Calculated properties

We ran PBEsol on CsCdI<sub>2</sub>Br (space group Pmm2) and found that its total energy with respect to the Pmmm-ordered phase is 12.55 meV per atom. When SnSi2Ge3 (space group P3m1) (at 3 GPa) is calculated with PBEsol, the mean atomic volume is 23 Å³ per atom. When SnSi<sub>3</sub>O<sub>8</sub> (space group C2/m) (P = 9 GPa) is calculated with HSE06, the calculated minimum direct energy gap is 5.746 eV. We ran r2SCAN+rVV10 on calcium subnitride (space group R-3m) and found that its wavenumber of the lowest-lying optical phonon at the Brillouin zone centre (negative if imaginary) is 175.3 cm^-1.